Computed values

formula & space group & functional & elastic constant C11 [GPa] & elastic constant C12 [GPa] & elastic constant C13 [GPa] & elastic constant C33 [GPa] & elastic constant C44 [GPa] \\
\hline
tetragonal InHf$_4$N$_4$ & I4/m & PET-OMat-S (machine-learned potential) & 71.53 & 302.6 & 81.07 & 489.8 & 73.59 \\